DFT results

Within r2SCAN, Y2TiAlN [P4/mmm, No. 123] is found to have an absorption of a small sphere in water (400 to 700 nm) of 15 μm²/μm³ and an absorption of a small sphere in water (700 to 1350 nm) of 4.4 μm²/μm³. Within r2SCAN+rVV10, In2Sn2Bi [I4/mmm, No. 139] is found to have a permittivity at 633 nm (ε1) of -33 and a permittivity at 633 nm (ε2) of 36. Cu2NiAsO6 [C2/c, No. 15] was studied in HSE06, where its calculated least direct gap equals 2.45 eV. Within r2SCAN, YCoAl11 [C2/m, No. 12] is found to have an elastic constant (C11) of 169 GPa, an elastic constant (C12) of 62.8 GPa, an elastic constant (C13) of 66.8 GPa, an elastic constant (C22) of 180 GPa, an elastic constant (C23) of 79.0 GPa and an elastic constant (C33) of 120 GPa. Within r2SCAN, WFe2Ni [I-4m2, No. 119] is found to have a colour CIELAB (L*) of 80, a colour CIELAB (a*) of 1, a colour CIELAB (b*) of -3 and a colour CIELAB (C*) of 3. Within r2SCAN, Ba2IrPt3Sn4 [P-4m2, No. 115] is found to have a resistivity times mean free path along worst axis of 59.0 ×10⁻¹⁶ Ω m². TlErMgBr6 [P-31c, No. 163] was studied in r2SCAN+rVV10, where its formation energy equals -1.71 eV/atom. As measured, V3O7 (C2/c) has a formation enthalpy of -2327.9 kJ/mol, or -2.4127 eV/atom (298 K). Within r2SCAN+U+rVV10, V3O7 (trivanadium heptoxide) [Pmmn, No. 59] is found to have a formation energy of -2.29 eV/atom. Within r2SCAN, ThNi2 [P6/mmm] is found to have a width of hyperbolic range of 0.00 eV and a mean interband ε2 from 800 to 2500 nm of 36. Ag3CrF7 [Cmmm, No. 65] was studied in r2SCAN+U, where its field gradient Vzz (Cr) equals 4.68 ×10²¹ V/m², its field gradient's asymmetry (Cr) equals 0.04, its quadrupole coupling size (Cr) equals 17.0 MHz and its highest NQR line (Cr) equals 8.49 MHz. Within r2SCAN, Nd2MoN4 [Fddd, No. 70] is found to have an electron density of states mass of 0.38 m_e, an effective density of conduction states at 300 K of 5.9e+18 per cm³, a distance to the next conduction band of 1.14 eV, a hole mass of 1.7 m_e, a hole density of states mass of 3.0 m_e and an effective density of valence states at 300 K of 1.3e+20 per cm³. LaMnAgGe2 [I-4m2] was studied in r2SCAN, where its quadrupole coupling size (Mn) equals 16.6 MHz, its highest NQR line (Mn) equals 4.97 MHz, its field gradient Vzz (Ag) equals -0.39 ×10²¹ V/m², its field gradient's asymmetry (Ag) equals 0.00, its field gradient Vzz (Ge) equals 8.82 ×10²¹ V/m² and its field gradient's asymmetry (Ge) equals 0.71.